Crystal	Case	Theory	Remark	Result
a Ga vacancy near the interface of pseudomorphic Al0.5Ga0.5N on GaN(0001)	6.0 Å into the Al0.5Ga0.5N from interface 2, the N face, (000-1), of GaN against Al0.5Ga0.5N, at a site bonded to 4 N	HSE06 hybrid DFT	one site in one model; one charge is only metastable; the defect moves or rebonds away from this site; includes a wider rearrangement of the stack; not converged with the cell's size; this method missed its lab check	+4/+3 CTL relative to the GaN VBM -0.18 eV; thermodynamic transition level (+4/+3), energy below the conduction band edge of GaN 3.39 eV; +4/+3 CTL relative to the Al₀.₅Ga₀.₅N VBM 0.29 eV; thermodynamic transition level (+4/+3), energy below the conduction band edge of Al₀.₅Ga₀.₅N 3.86 eV
interstitial hydrogen close to the interface between Al₂O₃ and GaN(0001)	2.5 Å into the GaN from interface 1, the Ga face, (0001), of GaN against Al2O3, bonded to 1 N at charge +1, bonded to 2 Ga at charge -1	HISS	one site in one model; one charge is only metastable; its depth differs with its charge; the same calculation in HSE06 missed its lab check	+1/0 CTL relative to the GaN VBM 4.93 eV
an O vacancy near the interface of SiO2 on GaN(1-100)	4.3 Å into the amorphous SiO2 from interface 2, at a site bonded to 2 Si	TASK	one site in one model; a metastable level in HSE06; the same calculation in HSE06 missed its lab check	+1/0 CTL relative to the GaN VBM 1.78 eV
N-vacancy defect near the interface of pseudomorphically strained Al₀.₂₅Ga₀.₇₅N on GaN(0001)	6.2 Å into the GaN from interface 2, the N face, (000-1), of GaN against Al0.25Ga0.75N, at a site bonded to 4 Ga	HISS	one site in one model; a metastable level in HSE06; the same calculation in HSE06 missed its lab check	+3/+2 CTL relative to the GaN VBM 0.90 eV; +2/+1 CTL relative to the GaN VBM 0.84 eV
Ga dangling bond (backed by three N) with Si in place of the Ga near the interface of Al2SiO5 on GaN(0001)	0.8 Å into the GaN from interface 1, the Ga face, (0001), of GaN against Al2SiO5	r2SCAN meta-GGA	one site in one model; the same calculation in HSE06 missed its lab check	+2/+1 CTL relative to the GaN VBM 1.21 eV; +1/0 CTL relative to the GaN VBM 2.14 eV
V_N near the Si₃N₄/GaN interface on the polar faces of GaN	6.0 Å into the GaN from interface 2, the N face, (000-1), of GaN against Si3N4, at a site bonded to 4 Ga	HSE06 hybrid DFT	one site in one model; a metastable level; this method missed its lab check	+3/+2 CTL relative to the GaN VBM 0.34 eV; thermodynamic transition level (+3/+2), energy below the conduction band edge of GaN 2.87 eV; +3/+2 CTL referenced to the VBM of amorphous Si₃N₄ 0.10 eV; (+3/+2) charge transition level below the CBM of amorphous Si₃N₄ 4.34 eV; +2/+1 CTL relative to the GaN VBM 0.30 eV; thermodynamic transition level (+2/+1), energy below the conduction band edge of GaN 2.91 eV
near-interface Ga dangling bond backed by three N, HfO₂ on GaN(0001)	0.7 Å into the GaN from interface 1, the Ga face, (0001), of GaN against HfO2	HSE06 hybrid DFT	one site in one model; this method failed its lab check on Si and SiC	+1/0 CTL relative to the GaN VBM 2.88 eV; thermodynamic transition level (+1/0), energy below the conduction band edge of GaN 0.33 eV; +1/0 CTL referenced to the VBM of amorphous HfO₂ 3.93 eV; (+1/0) charge transition level below the CBM of amorphous HfO₂ 1.62 eV